First-principles data

When gaseous Mg(OH)(dmap) (name: (1-dimethylamino-2-propoxo)(hydroxo)magnesium) is calculated with B2GP-PLYP-D3(BJ)//ωB97X-D3(BJ) (remark: not checked against measurements), the ionization energy without geometry relaxation is 8.86 eV and the IP_ad (cation rearranges during geometry optimization) is 8.06 eV. We ran r²SCAN+rVV10 on an antipolar Pbca Hf0.5Zr0.5O2 (001) slab in vacuum (6 cation layers) (indexed on a 10.0 × 5.2 × 5.1 Å cell, Hf and Zr in alternate planes, bare, doped with 1 Ti for Hf per 53 Å² cell, dopants in the middle layers) (remark: not checked against measurements) and found that its average ECN of Ti is 6.3, its mean distance from Ti to its bonded neighbours is 2.042 angstrom, its avg. Ti partial charge (Bader) is 2.35 e and its average bond vector change in regions remote from the dopants is 0.01 angstrom. We ran LAK on r²SCAN geometries on a Ga atom (bonded to 4 O at 1.80 to 2.00 Å) in melt-quenched amorphous InGaZnO4 (quench rate 3 K/ps) (melt-quench model no. 6, without defects) (remark: such values missed their lab check; a learned potential made the glass) and found that its C_Q(⁷¹Ga) is 24.4 MHz. When the reaction AlH(CH3)2* → AlH(CH3)* + CH3* on Al-terminated Al3Ti(110) precovered with 3.6 CH3CH(CH3)O per nm² (1.4 nm² cell) is calculated with harmonic transition-state theory on optB88-vdW//rev-vdW-DF2 (remark: the same calculation in rev-vdW-DF2 missed its lab check on clean surfaces' barriers; the layer rearranges into a higher form than its reference, and a lower one may exist; only an estimate, as no saddle converged; may be too fast, as any rise to the separated fragments isn't counted), the log₁₀(k_−1/s⁻¹), reverse step, per site with θ = 1 for each reacting adsorbate, T = 300 °C is 5.5. When vacancy-assisted tin migration in TaSi2 [P6222, no. 180] (substitutional on the Si site, paired with V_Si) is calculated with RPBE on r²SCAN geometries (remark: not checked against measurements; activation energies built on it missed their lab check), the migration energy along [1-10] is 0.97 eV, the upper-bound activation energy for migration in three dimensions is 1.12 eV and the highest transition-state energy among the impurity hops, referenced to the ground-state impurity–vacancy complex is 0.60 eV. When Cl interstitial at the perfect screw dislocation in Ge [Fd-3m, no. 227] (Burgers vector 1/2⟨110⟩, line along ⟨110⟩, core structure: glide set, reconstructed with a double period, one defect per 16.1 Å of line) is calculated with HSE06 on r²SCAN geometries (remark: the same calculation in r2SCAN missed its lab check in Si; the clean core has a lower form, which was corrected for; an electronic state is unsure), the dislocation binding energy of the defect with charge +1, positive if attractive is 2.49 eV. When H interstitial in amorphous In-Y-O (In:Y = 5:1) is calculated with HISS (remark: a learned potential made the glass; not checked against measurements), the standard deviation over sites of the (+1/-1) transition level (only hydride configurations counted for charge -1) is 0.30 eV. When the (Si_Hf + F_O) complex in polar orthorhombic HfO2 [Pca21, no. 29] (charge 0, spin 1/2, on the O site with 3 Hf at a mean 2.10 Å, about C1 symmetry, nucleus: O with 1 Si at 1.69 Å and 2 Hf at 2.17 to 2.34 Å, 1.69 Å from the atom with the most spin) is calculated with DD-PBE0 on HSE06 geometries (remark: this charge is never the stable one; the electron may be partly the host's own), the isotropic part of the ¹⁷O hyperfine tensor is -80.0 MHz, the A_dip(¹⁷O) (A∥ = A_iso + 2A_dip) is -11.1 MHz, the quadrupolar coupling constant χ of oxygen-17 is -3.89 MHz and the Voronoi atomic spin population ρ is 0.071 electrons. When polar orthorhombic (Pca21) ZrO2 with Ga on 6.25% of the cation sites and compensating vacancies on 1.56% of the O sites (clamped to the polar phase's (111) plane at -1% biaxial strain, in its own lowest orientation, one quasi-random Zr30Ga2O63 cell) is calculated with PBEsol (remark: not checked against measurements; the best-oriented polar phase is strongly distorted), the shortest pseudocubic lattice parameter is 5.034 angstrom, the median of the three pseudocubic lattice parameters is 5.060 angstrom and the longest pseudocubic axis is 5.238 angstrom. We ran r2SCAN on polar o-ZrO2 with 6.25% of the cations replaced by La and 1.56% of the O sites left vacant as compensation (ε = -1% (biaxial), (111) film, Zr30La2O63 SQS supercell, uniform P reversal, oxygen moving across the cation planes via a Pbcm structure) (remark: not checked against measurements) and found that its ferroelectric switching energy barrier is 130.0 meV per formula unit, its energy difference between the reversed and initial states at fixed dopant positions is 8.4 meV per formula unit and its half the switched polarization along c is 65.6 μC cm⁻². When a Ga atom (bonded to 4 O; 3.65 Å from the defect) at an O vacancy with one H 3.1 Å away (charge -1; as H on metal; the missing O was bonded to 2 Ga and 1 Zn; the metals nearest to the vacant site are In at 1.8 Å, Zn at 2.1 Å, Ga at 2.7 Å, In at 3.0 Å and Ga at 3.1 Å) in amorphous multicomponent oxide with In, Ga and Zn cations in a mole ratio of 1:1:2 is calculated with LAK on r²SCAN geometries (remark: such values missed their lab check; a learned potential made the glass; it may ionize in a larger cell; metals trap two of the electrons, and in HSE06 such forms are almost never as stable as charge +1), the C_Q(⁷¹Ga) is -32.4 MHz. When a surface Ta atom (bonded to 10 Ta, and to 2 Cl and Mo of the adsorbate; 0.2 Å above the adsorbate-free surface's top heavy atom; one of 2 alike) beside reacted MoCl5 (split into Mo (on Ta) and 5 × Cl (on Ta)) on pristine Ta(110) (at a coverage of 0.81/nm²) is calculated with RPBE ΔSCF on r²SCAN+rVV10 geometries (remark: its lab check passed, but had no case like this; other products may be lower), the EB(Ta 4f7/2) (EF = 0, calibrated to one experimental line) is 22.36 eV and the Ta 4f7/2 core-level shift with respect to the substrate line is 0.80 eV. When a surface Ta atom (bonded to H and 5 N; 0.5 Å below the adsorbate-free surface's top heavy atom) beside adsorbed atomic H on structurally distorted (100)-oriented cubic TaN with a bare surface (at a coverage of 0.65/nm²) is calculated with PBEsol ΔSCF on r²SCAN+rVV10 geometries (remark: its lab check passed, but had no case like this; the thin slab distorts; the surface is metastable, as it has a lower form; the slab is probably too thin, so it may be 0.4 eV off; its calibration, in a metal, may not carry over), the EB(Ta 4f7/2) (EF = 0, calibrated to one experimental line) is 23.49 eV. When wurtzite GaN with Gd on 33.3% of the cation sites ((0001) film at -1% biaxial strain, one quasi-random Ga32Gd16N48 cell, uniform polarization reversal through the layered hexagonal structure) is calculated with r²SCAN+rVV10 (remark: not checked against measurements), the ferroelectric switching energy barrier is 389.2 meV per formula unit and the energy difference between the reversed and initial states at fixed dopant positions is 1.9 meV per formula unit. When a C atom (in C5H16NSi, which has no bond to the surface; bonded to 3 H and Si; C-Si 1.85 Å; one of 2 alike) of reacted SiMe3(NMe2) (turned into C5H16NSi (with H from the slab, with no bond to the surface)) on GaAs(100)-(2×2), ending in As dimers with one H each (at a coverage of 0.78/nm²) is calculated with HSE06 ΔSCF on r²SCAN+rVV10 geometries (remark: not checked against measurements; other products may be lower), the C 1s core-level shift relative to C bonded to 3 H and one Si in gas-phase SiMe3(NMe2) is 0.13 eV. When a 6-atom Al cluster on bare CoSi2(111), ending in a Si-Co-Si trilayer (lowest flat-lying form) is calculated with r²SCAN+rVV10, the r_min(Al-Al) within the cluster is 2.57 angstrom, the d_min(Si_surf) is 2.51 angstrom, the net Hirshfeld spin moment of the cluster is 0.0 μB and the adhesion energy of the cluster to the support, without cluster relaxation energy (positive = attractive) is 15.68 eV. When Bi_5 cluster on monolayer MoTe2 (lowest-lying isomer found, unreacted with the support) is calculated with r²SCAN+rVV10 (remark: this method missed its lab check), the Eb/n relative to isolated adatoms (positive = attractive) is 1.66 eV, the reaction energy for cluster(N) → cluster(N−1) + isolated adatom, all adsorbed is 1.27 eV, the binding energy per atom relative to free atoms (positive = bound) is 2.03 eV and the binding energy relative to separate adsorbed clusters of 3 and 2 atoms (positive if bound) is 2.29 eV. When B_In in ordered In0.25Al0.75P [P-43m, no. 215] (ordered alloy, elemental reference states for all atomic chemical potentials) is calculated with rev-vdW-DF2 with HSE06 band edges (remark: not checked against measurements), the E_form (EF at midgap) is 0.76 eV and the defect charge state q (EF at midgap) is 0.00 e. We ran r²SCAN with semicore states on an O atom (bonded to 3 In and 1 Zn at 2.12 to 2.20 Å) in amorphous multicomponent oxide with In, Ga and Zn cations in a mole ratio of 5:1:6 (melt-quench model no. 5, without defects) (remark: such values missed their lab check; a learned potential made the glass) and found that its nuclear quadrupole coupling constant C_Q of ¹⁷O is 4.09 MHz. We ran r2SCAN on a Ga atom (with a share of the trapped electrons; neighbours O at 1.91, 1.91, 2.04 and 2.28 Å; nearest metal Ga at 2.46 Å; 4.2 Å from the defect) at interstitial H (charge -1; as a hydroxyl; nearest metals Zn at 2.4 Å, Ga at 2.4 Å, Ga at 2.4 Å, Zn at 2.5 Å and Ga at 2.6 Å) in amorphous Ga-Zn oxide (Ga:Zn = 2:1) (remark: such values missed their lab check; a learned potential made the glass; metals trap two of the electrons; includes a lasting rearrangement of the glass) and found that its C_Q(⁷¹Ga) is -24.5 MHz and its η (EFG) is 0.52. We ran LAK on r²SCAN geometries on an O atom (bonded to 2 Ga and 1 Zn at 1.83 to 1.92 Å) in a-Ga-Zn-O (cation ratio Ga:Zn = 1:2) (melt-quench model no. 3, without defects) (remark: such values missed their lab check; a learned potential made the glass) and found that its nuclear quadrupole coupling constant C_Q of ¹⁷O is 3.97 MHz. We ran rev-vdW-DF2 on Mo((CH3)3CN)2(N(CH3)2)2 adsorbed on Si-terminated tetragonal MoSi2(112) precovered with 1.8 (CH3)3CN per nm² (in-plane cell area 1.65 nm²) (remark: the surface itself rearranges) and found that its net Bader charge of the adsorbate is -1.72 e, its work function shift upon adsorption is -0.66 eV and its highest harmonic vibrational frequency of the adsorbate is 3129 cm^-1. We ran optB88-vdW on rev-vdW-DF2 geometries on an ordered monolayer of the thiol C7H8S (R-SH → RS* + ½ H2, R = benzyl) on bare TiN(100) (4.48 molecules per nm², 2 per cell) (remark: this kind of calculation missed its lab check; such changes were mostly too negative; noisy by about 0.05 eV) and found that its coating-induced work function change is 1.21 eV. We ran HSE06 on the (Ge_Si + C_Si) complex in beta-Si3N4 (charge -1, spin 1/2, about C1 symmetry, nucleus: Ge with 4 N at 1.81 to 1.88 Å, part of the defect, 3.02 Å from the atom with the most spin) (remark: the isotropic part lacks core polarization) and found that its ⁷³Ge Fermi contact hyperfine interaction is -77.0 MHz and its uniaxial part (A∥ − A_iso)/2 of the Ge-73 hyperfine tensor is -2.47 MHz.